DFT results

At the PBEsol ΔSCF on HSE06 geometries level, an Al atom (bonded to 1 F at 1.78 Å and 4 O at 1.79 to 2.04 Å; bonded to the added F; 2.8 Å into the amorphous Al2O3 from the interface) at a regular As-As bond with added F (charge -1; 0.2 Å into the In0.5Ga0.5As from the interface) in a stack of Al2O3/In0.5Ga0.5As(001) stack (As-terminated substrate) (remark: atoms' shifts narrowly missed their lab check; one small model of the interface; the alloy is an ordered stand-in; the passivant doesn't stay bonded at the defect; the frozen core made Al's shifts 12% off in test molecules) shows a ΔEB(Al 2p) referenced to the average line position inside the a-Al2O3 layer without the defect of -0.03 eV, an initial-state part of ΔEB(Al 2p) w.r.t. the mean EB of interior sites in amorphous Al2O3 with the defect absent of -0.03 eV and a ΔBE(Al 2p), final-state component, w.r.t. avg. BE inside defect-free a-Al2O3 of 0.00 eV. At the r2SCAN ΔSCF level, an Al atom (bonded to 1 O at 1.85 Å and 6 Ti at 2.73 to 2.85 Å; bonded to the added O; 0.3 Å into the electrode from the electrode's outer plane) at interstitial O (1.2 Å outside the electrode's outer plane) in a stack of Ti3AlC(001)/a-HfO2/Ti3AlC(001) stack (remark: atoms' shifts narrowly missed their lab check; one small model of the interface; includes a wider rearrangement of the stack; the stack's own moments are left out; the frozen core made Al's shifts 12% off in test molecules) shows an Al 2p XPS peak shift on the binding-energy scale, measured from the mean position inside the defect-free electrode of 0.09 eV. At the HSE06 ΔSCF on r2SCAN geometries level, a defect pair of substitutional aluminum on the boron site and a nitrogen antisite on the boron site in hexagonal BN (at the measured lattice, charge +2, atom: Al with 4 N at 1.74 to 1.99 Å, part of the defect) (remark: such values missed their lab check, which had only other elements) shows an Al 2p XPS chemical shift vs. Al on the B site (q = 0) of 2.60 eV. According to HSE06 ΔSCF on r2SCAN geometries, a defect pair of substitutional carbon on the aluminum site and substitutional silicon on the aluminum site in α-Al2O3 (charge 0, atom: Al with 6 O at 1.86 to 2.19 Å and 1 C at 2.10 Å, 2.1 Å from the defect) (remark: such values missed their lab check, which had only other elements) has an Al 2p core-electron binding energy shift (ΔCEBE) relative to the pristine lattice of -0.12 eV.